DFT results

With PBEsol, we obtain for the (100) surface of Pt4CuGa (space group C2/m) (22.0 Å film) a DOS near EF (about ±0.2 eV) of 0.628 states/eV per atom.

Calculations on a (10-10) film of Hf6Sb2As (about 13 Å thick (on the ordered crystal's own axes), with Nb for the outermost Hf) with HSE06 yield a DOS near EF (about ±0.2 eV) of 0.560 states/eV per atom.

With optB88-vdW, we obtain for the (100) surface plane of Ag₈Sn₃ intermetallic (space group C2/m) (4.5 Å thick film) a DOS near EF (about ±0.2 eV) of 0.430 states/eV per atom.

Calculations on the (010) surface plane of LaPdGaAl₂ intermetallic (space group Imm2) (8.7 Å thick film) with optB88-vdW yield a DOS near EF (about ±0.2 eV) of 0.669 states/eV per atom.

With r²SCAN+D4, we obtain for the (100) surface plane of Ag₄Al intermetallic (space group I4/m) (9.5 Å thick film) (remark: doubtful) a DOS near EF (about ±0.2 eV) of 0.308 states/eV per atom.

With r2SCAN, we obtain for Eu₂PBr (space group R3̄m) a DOS near EF (about ±0.2 eV) of 1.910 states/eV per atom, an average Fermi velocity of 0.505 10⁵ m/s, a spin polarization around the Fermi energy of 96.78 % and a maximum local spin moment of 6.520 μ_B.

With r2SCAN, we obtain for the (001) surface plane of LiRuO₃ (lithium ruthenium oxide) (space group Pnma) (7.5 Å thick film) a DOS near EF (about ±0.2 eV) of 0.329 states/eV per atom.

Calculations on InGa₂N₂As(100) surface (space group Imm2) (6.9 Å thick film) with r2SCAN yield a DOS near EF (about ±0.2 eV) of 0.046 states/eV per atom.

With r2SCAN, we obtain for the (101̄0) surface plane of Ba₂Pt₃Zn₆ intermetallic (space group P6̄2m) (6.8 Å thick film) a DOS near EF (about ±0.2 eV) of 0.400 states/eV per atom.

Calculations on a (001) film of IrGeSe (about 14 Å thick (on the ordered crystal's own axes), with S for the outermost Se) with N12 yield a DOS near EF (about ±0.2 eV) of 0.248 states/eV per atom.

Calculations on the (100) surface plane of Pd₂CuIn intermetallic (space group I4/mmm) (10.1 Å thick film) with r²SCAN+SOC (remark: doubtful) yield a DOS near EF (about ±0.2 eV) of 0.362 states/eV per atom.

With PBEsol, we obtain for the (112̄0) surface plane of Nb₄Rh intermetallic (space group R3̄m) (9.1 Å thick film) a DOS near EF (about ±0.2 eV) of 1.051 states/eV per atom.

With PBEsol, we obtain for the (110) surface of MnPd3Al4 (space group P4/mmm) (10.5 Å film) a DOS near EF (about ±0.2 eV) of 0.471 states/eV per atom, a spin polarization around the Fermi energy of -22.96 % and a maximum local spin moment of 2.951 μ_B.

Calculations on the (010) surface of YHfNi2Al4 (space group Amm2) (8.1 Å film) with r2SCAN yield a DOS near EF (about ±0.2 eV) of 0.522 states/eV per atom.

With PBEsol, we obtain for Sr2Ga3 (space group Fdd2) a DOS near EF (about ±0.2 eV) of 0.588 states/eV per atom, a modulus of rigidity (Hill average) of 23.46 GPa, a VRH-averaged elastic modulus E of 58.98 GPa, a Poisson's ratio (Voigt–Reuss–Hill average) of 0.257, a longitudinal sound speed in the polycrystalline material of 3.780 km/s and a transverse sound velocity vt of the polycrystalline aggregate of 2.162 km/s.

With vdW-DF-cx, we obtain for the (110) surface of Ca2Au3Al4Si2 (space group Cmmm) (4.1 Å film) (remark: doubtful) a DOS near EF (about ±0.2 eV) of 0.484 states/eV per atom.

With PBEsol, we obtain for the (100) surface of TaNb6Mo2 (space group C2/m) (9.7 Å film) a DOS near EF (about ±0.2 eV) of 1.028 states/eV per atom.

Calculations on the (010) surface plane of AuAg₄In intermetallic (space group Cmmm) (12.5 Å thick film) with PBEsol (remark: doubtful) yield a DOS near EF (about ±0.2 eV) of 0.251 states/eV per atom.

Calculations on the (110) surface plane of TiNi₄Al₅ intermetallic (space group P4/mmm) (4.0 Å thick film) with PBEsol yield a DOS near EF (about ±0.2 eV) of 0.624 states/eV per atom, a spin polarization around the Fermi energy of 4.52 % and a maximum local spin moment of 0.631 μ_B.

With PBEsol, we obtain for the (100) surface of Rh2InSn (space group I4/mmm) (4.4 Å film) a DOS near EF (about ±0.2 eV) of 0.924 states/eV per atom.

Calculations on SrLaPd₂As₂ (strontium lanthanum palladium arsenide) (space group P3̄m1) with r2SCAN yield a DOS near EF (about ±0.2 eV) of 0.238 states/eV per atom.

Calculations on the (001) surface plane of Co₂PtNi₂ intermetallic (space group C2/m) (8.1 Å thick film) with r2SCAN yield a DOS near EF (about ±0.2 eV) of 0.950 states/eV per atom, a spin polarization around the Fermi energy of -70.23 % and a maximum local spin moment of 2.126 μ_B.

Calculations on the (100) surface plane of CoAl₃ intermetallic (space group P4₂/mnm) (6.2 Å thick film) with HSE06 yield a DOS near EF (about ±0.2 eV) of 0.357 states/eV per atom.

With HSE06, we obtain for the (100) surface plane of CaAuAl intermetallic (space group P4/nmm) (19.3 Å thick film) a DOS near EF (about ±0.2 eV) of 0.390 states/eV per atom.